First-principles data

LiSiB6 (Cmce) by hybrid DFT (HSE06) -> calculated band gap 2.37 eV
monoclinic RaBeSiO4 (Cm) by hybrid DFT (HSE06) -> calculated band gap 5.79 eV
trigonal AcCuAsH (P3m1) by hybrid DFT (HSE06) -> calculated band gap 0.82 eV
ZrMoMn4 (F-43m) by DFT (r2SCAN) -> calculated band gap 0.00 eV
monoclinic C8H8Cu2N8 (P21/c) by hybrid DFT (HSE06) -> calculated band gap 4.09 eV
Ac4BCl5 (Immm) by r2SCAN+rVV10 -> calculated band gap 0.00 eV
orthorhombic Ni2PaRuO8 (Cmmm) by hybrid DFT (HSE06) -> calculated band gap 0.06 eV
monoclinic Sr3InP (C2/m) by hybrid DFT (HSE06) -> calculated band gap 0.00 eV
monoclinic Sr4O3F2 (C2/m) by hybrid DFT (HSE06) -> calculated band gap 4.80 eV
Ba3NCl3 (C2/m) by hybrid DFT (HSE06) -> calculated band gap 2.62 eV
triclinic BeSe2O5 (P-1) by hybrid DFT (HSE06) -> calculated band gap 4.77 eV
C5H6N10O (P-1) by hybrid DFT (HSE06) -> calculated band gap 3.24 eV